Calculated properties

[Au(NH₃)₂(H₂O)₂]³⁺ + NH₃ ⇌ [Au(NH₃)₃(H₂O)]³⁺ + H₂O in water; DLPNO-CCSD(T)/CBS//B3LYP-D4 plus ωB97M-V/SMD solvation with no outer waters (remark: the same calculation in ωB97M-V/SMD missed its lab check; the method's mean absolute error on like measurements is 9.5 log units); log10 K_assoc at T = 25 °C 17.8
[In(NH₃)₂(H₂O)₄]³⁺ + NH₃ ⇌ [In(NH₃)₃(H₂O)₃]³⁺ + H₂O in water; PBE0-D3(BJ)/SMD//B3LYP-D4 with no outer waters (remark: the same calculation in ωB97M-V/SMD missed its lab check; the method's mean absolute error on like measurements is 8.8 log units); log10 K_assoc at T = 25 °C 7.7
the aqueous equilibrium [Bi(H2O)8]³⁺ + C3H3N2⁻ ⇌ [Bi(C3H4N2)(OH)(H2O)5]²⁺ + 2 H2O, ligand, in any protonation state: imidazole; PBE0-D3(BJ)/SMD//B3LYP-D4 with no outer waters (remark: the same calculation in ωB97M-V/SMD missed its lab check; the method's mean absolute error on like measurements is 8.8 log units); log10 K_assoc at T = 25 °C 23.0
the aqueous equilibrium [MoF5(H2O)]⁻ + F⁻ ⇌ [MoF6]²⁻ + H2O; r2SCAN-D4/SMD//B3LYP-D4 with no outer waters (remark: the same calculation in ωB97M-V/SMD missed its lab check; the method's mean absolute error on like measurements is 8.8 log units); log10 K_assoc at T = 25 °C 14.9
binding of C₄H₄O₅²⁻ to [Ni(H₂O)₆]²⁺ yielding [Ni(C₄H₄O₅)(H₂O)₅] + H₂O in aqueous solution, ligand, in any protonation state: L-malate; LC-ωPBE-D3(BJ)/SMD//B3LYP-D4 with no outer waters (remark: the same calculation in ωB97M-V/SMD missed its lab check; the method's mean absolute error on like measurements is 8.8 log units); log10 K_assoc at T = 25 °C 11.8
binding of CN⁻ to [Fe(CN)₃(H₂O)₃] in water to give [Fe(CN)₄(H₂O)₂]⁻ and H₂O, ligand, in any protonation state: cyanide; PBE0-D3(BJ)/SMD//B3LYP-D4 with 12 explicit outer waters (remark: the same calculation in ωB97M-V/SMD missed its lab check; the method's mean absolute error on like measurements is 2.2 log units); log10 K_assoc at T = 25 °C 9.4
the aqueous equilibrium [FeF5(H2O)]²⁻ + F⁻ ⇌ [FeF6]³⁻ + H2O; r2SCAN-D4/SMD//B3LYP-D4 with no outer waters (remark: the same calculation in ωB97M-V/SMD missed its lab check; the method's mean absolute error on like measurements is 8.8 log units); log10 K_assoc at T = 25 °C 5.4
the aqueous equilibrium [BiCl3(H2O)3] + Cl⁻ ⇌ [BiCl4(H2O)2]⁻ + H2O; ωB97M-V/SMD//B3LYP-D4 with 12 explicit outer waters plus a DLPNO-CCSD(T) correction found without them (remark: the same calculation in ωB97M-V/SMD missed its lab check; the method's mean absolute error on like measurements is 2.3 log units); log10 K_assoc at T = 25 °C 1.9
the aqueous equilibrium [Fe(H2O)6]²⁺ + C2H4O7P2⁴⁻ ⇌ [Fe(C2H4O7P2)(H2O)4]²⁻ + 2 H2O, ligand, in any protonation state: 1-hydroxyethane-1,1-diphosphonate; PBE0-D3(BJ)/SMD//B3LYP-D4 with no outer waters (remark: the same calculation in ωB97M-V/SMD missed its lab check; the method's mean absolute error on like measurements is 8.8 log units); log10 K_assoc at T = 25 °C 30.0
solution equilibrium [Al(H₂O)₆]^3+ + C₅HF₆O₂^- <=> [Al(C₅HF₆O₂)(H₂O)₄]^2+ + 2 H₂O with water as the solvent, ligand, in any protonation state: hexafluoroacetylacetonate; ωB97M-V/SMD//B3LYP-D4 with no outer waters (remark: this method missed its lab check; the method's mean absolute error on like measurements is 8.1 log units); log10 K_assoc at T = 25 °C 10.0; standard Gibbs free energy of reaction at 25 °C -57.2 kJ mol⁻¹
the aqueous equilibrium [Cd(H2O)7]²⁺ + C3H2O4²⁻ ⇌ [Cd(C3H2O4)(H2O)6] + H2O, ligand, in any protonation state: malonate; r2SCAN-D4/SMD//B3LYP-D4 with no outer waters (remark: the same calculation in ωB97M-V/SMD missed its lab check; the method's mean absolute error on like measurements is 8.8 log units); log10 K_assoc at T = 25 °C 10.1
reaction [Zn(H₂O)₆]²⁺ + C₃H₆NO₂⁻ ⇌ [Zn(C₃H₆NO₂)(H₂O)₄]⁺ + 2 H₂O in aqueous solution, ligand, in any protonation state: β-alaninate; ωB97M-V/SMD//B3LYP-D4 with no outer waters (remark: this method missed its lab check; the method's mean absolute error on like measurements is 8.1 log units); log10 K_assoc at T = 25 °C 12.6; standard Gibbs free energy of reaction at 25 °C -71.7 kJ mol⁻¹
the aqueous equilibrium [Ni(H2O)6]²⁺ + C5H7O2⁻ ⇌ [Ni(C5H7O2)(H2O)4]⁺ + 2 H2O, ligand, in any protonation state: acetylacetonate; LC-ωPBE-D3(BJ)/SMD//B3LYP-D4 with no outer waters (remark: the same calculation in ωB97M-V/SMD missed its lab check; the method's mean absolute error on like measurements is 8.8 log units); log10 K_assoc at T = 25 °C 17.3
displacement of one H₂O from [Pb(H₂O)₆]²⁺(aq) by HO₂⁻(aq) to form [Pb(HO₂)(H₂O)₅]⁺(aq), ligand, in any protonation state: peroxide; ωB97M-V/SMD//B3LYP-D4 with 12 explicit outer waters (remark: this method missed its lab check; the method's mean absolute error on like measurements is 1.8 log units); log10 K_assoc at T = 25 °C 4.5; standard Gibbs free energy of reaction at 25 °C -26.0 kJ mol⁻¹
the aqueous equilibrium [Bi(NH3)4(H2O)4]³⁺ + NH3 ⇌ [Bi(NH3)5(H2O)2]³⁺ + 2 H2O; DLPNO-CCSD(T)/CBS//B3LYP-D4 plus ωB97M-V/SMD solvation with no outer waters (remark: the same calculation in ωB97M-V/SMD missed its lab check; the method's mean absolute error on like measurements is 9.5 log units); log10 K_assoc at T = 25 °C 2.8
aqueous equilibrium [Ce(H2O)9]⁴⁺ + HPO4²⁻ ⇌ [Ce(H2PO4)(OH)(H2O)6]²⁺ + 2 H2O, ligand, in any protonation state: phosphate; ωB97M-V/SMD//B3LYP-D4 with no outer waters (remark: this method missed its lab check; the method's mean absolute error on like measurements is 8.1 log units); log10 K_assoc at T = 25 °C 30.2; standard Gibbs free energy of reaction at 25 °C -172.6 kJ mol⁻¹
solution equilibrium [Ru(H₂O)₆]^3+ + C₆H₁₂NO₄^- <=> [Ru(C₆H₁₂NO₄)(H₂O)₂]^2+ + 4 H₂O with water as the solvent, ligand, in any protonation state: bicinate; r2SCAN-D4/SMD//B3LYP-D4 with no outer waters (remark: the same calculation in ωB97M-V/SMD missed its lab check; the method's mean absolute error on like measurements is 8.8 log units); log10 K_assoc at T = 25 °C 33.1
complexation equilibrium [Fe(H₂O)₆]²⁺ + Cl⁻ ⇌ [FeCl(H₂O)₅]⁺ + H₂O in water; ωB97M-V/SMD//B3LYP-D4 with 12 explicit outer waters (remark: this method missed its lab check; the method's mean absolute error on like measurements is 1.8 log units); log10 K_assoc at T = 25 °C -0.9; standard Gibbs free energy of reaction at 25 °C 5.4 kJ mol⁻¹
aqueous ligand exchange [In(H₂O)₆]³⁺ + C₆H₄O₂²⁻ → [In(C₆H₄O₂)(H₂O)₄]⁺ + 2 H₂O, ligand, in any protonation state: catecholate; r2SCAN-D4/SMD//B3LYP-D4 with 12 explicit outer waters (remark: the same calculation in ωB97M-V/SMD missed its lab check; the method's mean absolute error on like measurements is 1.9 log units); log10 K_assoc at T = 25 °C 18.9
[Ba(H₂O)₉]²⁺(aq) + F⁻(aq) ⇌ [BaF(H₂O)₇]⁺(aq) + 2 H₂O; r2SCAN-D4/SMD//B3LYP-D4 with no outer waters (remark: the same calculation in ωB97M-V/SMD missed its lab check; the method's mean absolute error on like measurements is 8.8 log units); log10 K_assoc at T = 25 °C 12.4
[Cr(H₂O)₆]³⁺(aq) + Cl⁻(aq) ⇌ [CrCl(H₂O)₅]²⁺(aq) + H₂O; ωB97M-V/SMD//B3LYP-D4 with 12 explicit outer waters (remark: this method missed its lab check; the method's mean absolute error on like measurements is 1.8 log units); log10 K_assoc at T = 25 °C -0.4; standard Gibbs free energy of reaction at 25 °C 2.4 kJ mol⁻¹
aqueous equilibrium [Cu(H2O)6]²⁺ + C10H12N2O8⁴⁻ ⇌ [Cu(C10H12N2O8)]²⁻ + 6 H2O, ligand, in any protonation state: ethylenediaminetetraacetate; r2SCAN-D4/SMD//B3LYP-D4 with 12 explicit outer waters (remark: the same calculation in ωB97M-V/SMD missed its lab check; the method's mean absolute error on like measurements is 1.9 log units); log10 K_assoc at T = 25 °C 35.2
the aqueous equilibrium [Fe(NH2OH)2(H2O)4]³⁺ + NH2OH ⇌ [Fe(NH2OH)3(H2O)3]³⁺ + H2O, ligand, in any protonation state: hydroxylamine; r2SCAN-D4/SMD//B3LYP-D4 with 12 explicit outer waters (remark: the same calculation in ωB97M-V/SMD missed its lab check; the method's mean absolute error on like measurements is 1.9 log units); log10 K_assoc at T = 25 °C 5.4
[In(H₂O)₆]³⁺ + C₃H₁₀N₂ ⇌ [In(C₃H₁₁N₂)(OH)(H₂O)₄]³⁺ + H₂O in water, ligand, in any protonation state: 1,3-diaminopropane; PBE0-D3(BJ)/SMD//B3LYP-D4 with 12 explicit outer waters (remark: the same calculation in ωB97M-V/SMD missed its lab check; the method's mean absolute error on like measurements is 2.2 log units); log10 K_assoc at T = 25 °C 13.1